First-principles data

At the r2SCAN+rVV10 level, tetragonal Na2Cr2CP2 (I4/mmm, no. 139) shows an E_form of -0.29 eV/atom.

At the PBE level, RbCuS (Cmcm) shows an E_form of -0.75 eV/atom.

At the r2SCAN level, orthorhombic WMnB (Pnma, no. 62) shows a modulus of elasticity in shear of 204 GPa and an elastic modulus (E) of 502 GPa.

According to r2SCAN, LaMnH3 (P4/mmm) has a theoretical VBM–CBM gap of 0.00 eV.

At the r2SCAN level, hexagonal Ti5Sn (P-62m, no. 189) shows a volume of 17.9 Å^3/atom.

At the r2SCAN level, hexagonal LaCoNi4 (P6/mmm, no. 191) shows a crystallographic density Dx of 8.53 g cm⁻³, a formation energy with respect to competing phases of 63 meV per atom, a cohesive energy (E_coh) of 4.69 eV/atom and an electronic density of states at the Fermi level N(EF) of 0.95 per eV per atom.

At the r2SCAN level, hexagonal Eu3Ni13B2 (P6/mmm, no. 191) shows a largest local moment of 6.62 Bohr magnetons, a magnetization of 0.85 T, an absolute spin polarisation at the Fermi level of 74 % and a ferromagnetic stabilization energy relative to the lowest competing magnetic order of -42 meV per magnetic atom.

At the r2SCAN+D4 level, S3O3F8 (P1) shows a net magnetization of 0.00 Bohr magnetons per atom.

According to r2SCAN, hexagonal YRhPb (P-62m, no. 189) has a crystallographic density Dx of 10.14 g cm⁻³, a formation energy with respect to competing phases of -88 meV per atom, a cohesive energy (E_coh) of 4.88 eV/atom and an electronic density of states at the Fermi level N(EF) of 0.57 per eV per atom.

According to r2SCAN, Th3Sn2N (P4/mbm) has a net magnetization of 0.00 Bohr magnetons per atom.

According to r2SCAN, Cu2FeSiSe4 (I-42m) has a net magnetization of 0.00 Bohr magnetons per atom.

At the PBE level, cubic NaAcTe2 (Fm-3m, no. 225) shows a crystallographic density Dx of 6.47 g cm⁻³ and a cohesive energy (E_coh) of 3.67 eV/atom.

According to PBE, orthorhombic CaLu2MgO5 (Cmcm, no. 63) has a net magnetization of 0.00 Bohr magnetons per atom.

According to r2SCAN, cubic CsMgVO4 (F-43m, no. 216) has a net magnetization of 0.00 Bohr magnetons per atom.

According to HSE06+D3, monoclinic Tl2LuYO4 (P2/m, no. 10) has a theoretical VBM–CBM gap of 2.59 eV.

According to r2SCAN, rhombohedral LiLa2VO6 (R-3, no. 148) has a net magnetization of 0.00 Bohr magnetons per atom.

At the r2SCAN+rVV10 level, hexagonal K2Ta3Re3Se6 (P-6, no. 174) shows a volume of 22.9 Å^3/atom.

According to r2SCAN, tetragonal CsZn4As3 (P4/mmm, no. 123) has an E_form of -0.41 eV/atom.

According to r2SCAN, monoclinic Rb3LaF6 (P2_1/c, no. 14) has an E_form of -3.51 eV/atom.

At the PBE level, cubic NaBrO3 (P2_13, no. 198) shows a net magnetization of 0.00 Bohr magnetons per atom.

At the the RPA on formation and cohesion (on PBEsol's orbitals) level, orthorhombic CaHg2Sb (Cmcm, no. 63) shows a cohesive energy E_coh from ACFDT-RPA of 1.68 eV/atom and a formation energy in the random phase approximation of -0.46 eV/atom.

According to r2SCAN, orthorhombic Li2GaAlO4 (Pmn2_1, no. 31) has a crystallographic density Dx of 3.53 g cm⁻³, a formation energy with respect to competing phases of 17 meV per atom and a cohesive energy (E_coh) of 5.19 eV/atom.

At the r2SCAN level, KAu3Ga2 (P6/mmm) shows an E_form of -0.30 eV/atom.

At the r2SCAN+U level, Cs2Co2O5 (C2/m) shows a largest local moment of 2.78 Bohr magnetons, a magnetization of 0.00 T and a ferromagnetic stabilization energy relative to the lowest competing magnetic order of -220 meV per magnetic atom.